First-principles data

With BEEF-vdW on rev-vdW-DF2 geometries, we obtain for an ordered monolayer of the thiol C8H18S (R-SH → RS* + ½ H2, R = octyl) on bare β-Mo2N(001) (remark: this kind of calculation missed its lab check; r2SCAN+rVV10's magnetism here may be an artefact) a packing density with the lower energy per molecule (3.69 vs. 5.54) of 3.69 molecules/nm². Calculations on a surface Ta atom (bonded to 5 N, and to O of the adsorbate; 0.2 Å below the adsorbate-free surface's top heavy atom) beside intact adsorbed MoOCl4 on bare, distorted (100) surface of cubic TaN (adsorbed at a surface density of 0.65 × 10¹⁴ per cm²) with r²SCAN on r²SCAN+rVV10 geometries (remark: the thin slab distorts; the surface is metastable, as it has a lower form; partly dissociated, with a bond stretched by over 18%; at best metastable, as a reacted form is lower) yield a net Bader charge of the tantalum atom in the ground state of 2.14 e and a QTAIM charge of Ta in the presence of the core hole, including the hole's charge of 1.76 e. With DD-PBE0 on HSE06 geometries, we obtain for a silicon atom occupying an indium lattice site neighboring the indium vacancy in cubic indium monophosphide (F-43m) (charge -1, spin 1/2, about C1 symmetry, nucleus: In with 4 P at 2.54 to 2.61 Å, 2.55 Å from the atom with the most spin) a Voronoi spin population of the atom of 0.006 electrons. With r²SCAN ΔSCF on r²SCAN+rVV10 geometries, we obtain for an N atom (bonded to H and 2 C, and to Rh of the surface) of intact adsorbed HNEt2 on clean Rh(111) surface (adsorbed at a surface density of 1.01 × 10¹⁴ per cm²) (remark: its lab check passed, but had no case like this) a binding energy of the N 1s photoemission line (zero at the Fermi level, calibrated using one measured line) of 399.63 eV. With transition-state theory with Eckart tunneling on CCSD(T)//ωB97X-D3(BJ), we obtain for the reaction of GeH2(OCH3)2 with CH3OH to form GeH(OCH3)3 and H2 in the gas phase (remark: the same calculation in ωB97M-V missed its lab check on rates; its basis overbinds saddles with such heavy atoms, so the barrier is probably too low) a log10 k at 100 °C (high-pressure limit, k in cm³ molecule⁻¹ s⁻¹) of -34.3, a log10 k at 200 °C (high-pressure limit, k in cm³ molecule⁻¹ s⁻¹) of -30.3, a log10 k at 300 °C (high-pressure limit, k in cm³ molecule⁻¹ s⁻¹) of -27.5 and a log10 k at 400 °C (high-pressure limit, k in cm³ molecule⁻¹ s⁻¹) of -25.6. Calculations on an extra Ge atom in amorphous Ru37Ta37N26 (relaxed from the largest voids, mean over sites) with RPBE on r²SCAN geometries (remark: the same calculation in r2SCAN missed its lab check; a learned potential made the glass; other atoms move most in some hops; single hops understate the barrier to diffusion) yield a lowest hopping barrier (single jump) of 0.95 eV and an E_sol at the TS of the minimum-barrier hop (vs. bulk Ge) of 2.06 eV. Calculations on the reaction Y-O + NH3 → Y-NH2 + H-O of one molecule with one Y-O bond in Y2O3 with an amorphous structure (saddle point, typical Y–O bond of 2.44 Å (attacked Y: 6 O, leaving O: 4 Y at 100°, 106°, 142° to the bond)) with r²SCAN+rVV10 (remark: a learned potential made the glass; other bonds change too; the attacked bond doesn't fully break) yield a partial charge of the attacked yttrium from Bader analysis of 2.18 e, a leaving O Bader charge of -1.41 e, a QTAIM charge of the molecule's N atom of -1.52 e and a q_Bader(transferred H) of 0.49 e. Calculations on the band of the symmetric Ge-F stretch of F bonded to two Ge (6 modes per cell) on fluorinated rutile GeO2(110), with 5.6 terminal F and 5.6 bridging F per nm² (slab model with a cell area of 1.1 nm²) with rev-vdW-DF2 yield a d_avg of the bonds involved in the stretching mode of 1.939 Å. Calculations on a gallium atom occupying a carbon lattice site in silicon carbodiimide nitride (Aea2) with DD-RSH-CAM (remark: this charge state isn't settled) yield a closest gallium–nitrogen distance, charge state 0 of 1.67 Å, an off-center distance of the Ga dopant, charge state 0 of 0.09 Å, a closest gallium–nitrogen distance, charge state -1 of 1.68 Å, an off-center distance of the Ga dopant, charge state -1 of 0.09 Å, a closest gallium–nitrogen distance, charge state -3 of 1.78 Å and an off-center distance of the Ga dopant, charge state -3 of 1.12 Å. Calculations on *RuCl4 → *RuCl3 + *Cl on Ru(0001) predosed with oxygen to 9.8 atoms nm⁻² (periodic surface cell of 1.02 square nanometres) with harmonic transition-state theory on optB88-vdW//rev-vdW-DF2 (remark: the same calculation in rev-vdW-DF2 missed its lab check on clean surfaces' barriers; may be too fast, as any rise to the separated fragments isn't counted) yield a log10(k_1/s⁻¹), forward step, T = 200 °C of 8.8, a log10(k_1/s⁻¹), forward step, T = 300 °C of 9.6, a log10(k_1/s⁻¹), forward step, T = 400 °C of 10.2 and a log10 γ (reaction probability per gas-phase collision with the surface, no blocking by the layer, 300 °C) of 0.0. Calculations on a titanium atom occupying a hafnium lattice site neighboring an yttrium atom occupying a hafnium lattice site in monoclinic hafnium dioxide (P21/c) (q = 0, S = 1/2, approximately C1 symmetry) with PBEsol on HSE06 geometries (remark: a lower, rearranged state exists) yield a N↑ − N↓ summed over all Hf atoms of -0.02 electrons, a N↑ − N↓ summed over all O atoms of 1.03 electrons, a N↑ − N↓ summed over all Ti atoms of -0.02 electrons and a N↑ − N↓ summed over all Y atoms of 0.01 electrons. With r²SCAN on HSE06 geometries, we obtain for a germanium atom occupying a lanthanum lattice site neighboring the lanthanum vacancy in hexagonal lanthanum(III) oxide (P-3m1) (q = -1, S = 1/2, approximately C1 symmetry) (remark: this charge is never the stable one) a N↑ − N↓ summed over all Ge atoms of 0.00 electrons, a N↑ − N↓ summed over all La atoms of -0.01 electrons and a N↑ − N↓ summed over all O atoms of 1.01 electrons.